At the rev-vdW-DF2 level, CH3CH2I* → CH3CHI* + H* on Mo(110) precovered with 1.8 CH2CHCHCH2/nm² (slab area 1.12 × 10⁻¹⁴ cm² per cell) (remark: this method missed its lab check on clean surfaces' barriers; the layer has a lower arrangement that the search missed; any barrier to entering the layer is left out; only an estimate, as no saddle converged; a reactant or product has no intact minimum; further bonds break past the saddle) shows a transition-state energy relative to the gas-phase reactant of -1.02 eV.
According to r2SCAN+rVV10//rev-vdW-DF2, the reaction RuCp2* → Ru(Cp)* + (Cp)* on Ru(10-15) precovered with 8.9 O per nm² (slab area 1.69 × 10⁻¹⁴ cm² per cell) (remark: the same calculation in rev-vdW-DF2 missed its lab check on clean surfaces' barriers; the layer has a lower arrangement that the search missed; the layer rearranges into a higher form than its reference, and a lower one may exist; the search may have missed a lower arrangement of the layer) has a transition-state energy relative to the gas-phase reactant of -2.36 eV and a ΔETS relative to the clean surface (gas-phase reference for both) of 1.41 eV.